Ag2HgSnSTe3 (Cm, monoclinic)
functional: DFT-LDA
Voigt–Reuss–Hill shear modulus: 14.62 GPa
isotropic Young's modulus in the Voigt–Reuss–Hill (VRH) scheme: 40.01 GPa
polycrystalline Poisson's ratio ν (Hill average): 0.368
longitudinal acoustic velocity (polycrystalline average): 3.253 km/s
transverse elastic wave velocity in the polycrystal: 1.485 km/s
Θ_D (elastic): 160.8 K